{"compound": "CsHgF6", "space_group": "C2/m", "method": "r2SCAN shifted to the HSE06 gap", "threshold energy for direct absorption of 10 per micrometer [eV]": 3.27}
{"compound": "Cs2MnTe2", "space_group": "Ibam", "method": "r2SCAN + SOC", "μ_orb of Mn (spins ∥ a) [μ_B]": 0.032, "orbital magnetic moment of manganese with spins along the b axis [μ_B]": 0.031}
{"compound": "NbIrSe4", "space_group": "Cm", "system": "recoil-free γ-ray resonance absorption by iridium-193", "method": "r2SCAN+rVV10", "nuclear quadrupole splitting of Ir [mm/s]": 1.81, "iridium electric field gradient (Vzz) [×10²¹ V/m²]": 11.4, "iridium electric field gradient (EFG) asymmetry parameter": 0.44}
{"compound": "monolayer BiOCl on In(101)", "method": "r2SCAN+rVV10 with HSE06 band edges", "remark": "this method failed a lab check: a barrier's change between two contacts, against spectra", "electron barrier height [eV]": -0.427}
{"compound": "RhIrIn4", "space_group": "P4/mmm", "method": "r2SCAN meta-GGA", "rhodium electric field gradient (Vzz) [×10²¹ V/m²]": -0.87, "iridium electric field gradient (Vzz) [×10²¹ V/m²]": -0.64, "iridium electric field gradient (EFG) asymmetry parameter": 0.00, "absolute value of eQV_zz/h at the iridium nucleus [MHz]": 12.5, "highest NQR transition frequency for Ir [MHz]": 6.26}
{"compound": "Y2CoFeO6", "space_group": "C2/m", "method": "r2SCAN+U", "distance to the convex hull [meV per atom]": 49, "D_calc [g cm⁻³]": 5.97}
{"compound": "La3PtIn", "space_group": "P21/m", "method": "r2SCAN meta-GGA", "platinum electric field gradient (Vzz) [×10²¹ V/m²]": 7.21, "platinum electric field gradient (EFG) asymmetry parameter": 0.16}
{"compound": "Cr3Sn2Se8", "space_group": "C2/m", "method": "r2SCAN meta-GGA", "root-mean-square displacement of Cr along one axis at 298 K [Å]": 0.089, "root-mean-square displacement of Sn along one axis at 298 K [Å]": 0.102, "root-mean-square displacement of Se along one axis at 298 K [Å]": 0.096}
{"compound": "IrZn3", "space_group": "I4/mmm", "system": "193Ir Mössbauer spectrum", "method": "r2SCAN meta-GGA", "nuclear quadrupole splitting of Ir [mm/s]": -2.56, "iridium electric field gradient (Vzz) [×10²¹ V/m²]": -16.6, "iridium electric field gradient (EFG) asymmetry parameter": 0.00}
{"compound": "K2Pd3Se4", "space_group": "Fddd", "method": "r2SCAN+rVV10", "rms thermal displacement of Se atoms parallel to c at 298 K [Å]": 0.120}
{"compound": "Ba3AsN", "space_group": "C2/m", "system": "electrons in the conduction band", "method": "HSE06 + SOC", "Seebeck coefficient at 300 K and a carrier concentration of 1e+18 cm⁻³ [uV/K]": -431, "Seebeck coefficient at 300 K and a carrier concentration of 1e+19 cm⁻³ [uV/K]": -250, "Seebeck coefficient at 300 K and a carrier concentration of 1e+20 cm⁻³ [uV/K]": -124, "Seebeck coefficient at 300 K and a carrier concentration of 1e+21 cm⁻³ [uV/K]": -42}
{"compound": "Ca4PdN2", "space_group": "Cmcm", "system": "V_N defect", "method": "DD-RSH-CAM", "remark": "further charges may be stable", "transition level ε(2+/1+) measured from the VBM [eV]": 0.14, "transition level ε(2+/1+) measured down from the CBM [eV]": 0.58}